| formula | symmetry | method | onset of direct absorption at 1 per μm [eV] | calculated onset above band gap [eV] | onset of direct absorption at 10 per μm [eV] | direct absorption at 589 nm [per μm] | efficiency of an ideal solar cell 0.5 μm thick by direct absorption [%] |
|---|---|---|---|---|---|---|---|
| hexagonal K$_{4}$P$_{2}$O$_{7}$ | P6$_{3}$/mmc, hexagonal | r2SCAN shifted to the HSE06 gap | 6.97 | 1.54 | 8.39 | 0.00 | 0.0 |
| CsRb2PdCl5 | P4/mbm | r2SCAN+rVV10 shifted to the HSE06 gap | 3.44 | 0.08 | 3.94 | 0.00 | 1.1 |
| monoclinic FeLiP$_{2}$O$_{7}$ | P2$_{1}$, monoclinic | r2SCAN+U shifted to the HSE06 gap | 4.17 | 0.00 | 4.22 | 0.00 | 0.0 |
| LiUBrF4 | C2/m | r2SCAN+U shifted to the HSE06 gap | 3.25 | 0.00 | 5.02 | 0.00 | 0.9 |
| CdNi2Cl6 | P-31m | r2SCAN+U+rVV10 shifted to the HSE06 gap | 4.61 | 0.13 | 4.84 | 0.00 | 0.0 |
| rhombohedral Nb$_{3}$LaSr$_{3}$O$_{12}$ | R3, rhombohedral | r2SCAN shifted to the HSE06 gap | 4.94 | 0.21 | 5.18 | 0.00 | 0.0 |
| rhombohedral SnInCl$_{3}$ | R$\bar{3}$, rhombohedral | r2SCAN+rVV10 shifted to the HSE06 gap | 3.39 | 0.03 | 3.58 | 0.00 | 1.7 |
| rhombohedral Mo$_{3}$K$_{2}$CsF$_{12}$ | R$\bar{3}$m, rhombohedral | r2SCAN+U shifted to the HSE06 gap | 4.40 | 0.93 | 7.36 | 0.00 | 0.1 |
| orthorhombic Ta$_{2}$Bi$_{2}$PbO$_{9}$ | Cmcm, orthorhombic | r2SCAN shifted to the HSE06 gap | 4.14 | 0.99 | 4.92 | 0.00 | 0.1 |
| monoclinic Ca$_{2}$B$_{6}$O$_{11}$ | P2$_{1}$/c, monoclinic | r2SCAN shifted to the HSE06 gap | 8.17 | 0.65 | 8.81 | 0.00 | 0.0 |
| monoclinic C$_{14}$H$_{6}$CaCuN$_{2}$O$_{8}$ | P2$_{1}$/c, monoclinic | r2SCAN+rVV10 shifted to the HSE06 gap | 3.98 | 0.27 | 4.91 | 0.00 | 0.1 |
| monoclinic Al$_{2}$NiO$_{4}$ | Cm, monoclinic | r2SCAN+U shifted to the HSE06 gap | 4.23 | 0.00 | 5.91 | 0.00 | 0.0 |
| K2ZnSe2 | Ibam | r2SCAN+rVV10 shifted to the HSE06 gap | 3.33 | 0.03 | 4.12 | 0.00 | 2.1 |
| triclinic C$_{15}$H$_{14}$BrNO$_{3}$ | P$\bar{1}$, triclinic | r2SCAN+rVV10 shifted to the HSE06 gap | 3.61 | 0.06 | 3.69 | 0.00 | 0.9 |
| trigonal IrCaCsCl$_{6}$ | P312, trigonal | r2SCAN+rVV10 shifted to the HSE06 gap | 3.91 | 0.06 | 5.66 | 0.00 | 0.1 |
| monoclinic SnFeF$_{4}$ | P2$_{1}$/c, monoclinic | r2SCAN+U shifted to the HSE06 gap | 3.80 | 0.87 | 4.86 | 0.00 | 0.6 |
| VBr2 | P-3m1 | r2SCAN+U+rVV10 shifted to the HSE06 gap | 4.19 | 0.09 | 5.37 | 0.00 | 0.0 |
| monoclinic La$_{2}$BaTeO$_{7}$ | P2$_{1}$/c, monoclinic | r2SCAN shifted to the HSE06 gap | 5.33 | 0.35 | 5.80 | 0.00 | 0.0 |
| triclinic C$_{14}$H$_{14}$BrNO | P$\bar{1}$, triclinic | r2SCAN+rVV10 shifted to the HSE06 gap | 2.82 | 0.09 | 2.89 | 0.00 | 6.5 |
| triclinic C$_{17}$H$_{16}$ClN$_{2}$O$_{2}$P | P$\bar{1}$, triclinic | r2SCAN+rVV10 shifted to the HSE06 gap | 3.79 | 0.13 | 4.06 | 0.00 | 0.3 |
| Ac2HgF8 | C2/m | r2SCAN shifted to the HSE06 gap | 6.05 | 0.62 | 6.40 | 0.00 | 0.0 |
| monoclinic K$_{2}$Co(CO$_{3}$)$_{2}$·4H$_{2}$O | P2$_{1}$/c, monoclinic | r2SCAN+U+rVV10 shifted to the HSE06 gap | 5.50 | 0.51 | 6.52 | 0.00 | 0.0 |
| monoclinic Ca$_{4}$CmO(BO$_{3}$)$_{3}$ | Cm, monoclinic | r2SCAN shifted to the HSE06 gap | 5.85 | 0.24 | 6.21 | 0.00 | 0.0 |
| orthorhombic SrK$_{4}$Si$_{3}$O$_{9}$ | Ama2, orthorhombic | r2SCAN shifted to the HSE06 gap | 6.74 | 0.77 | 7.79 | 0.00 | 0.0 |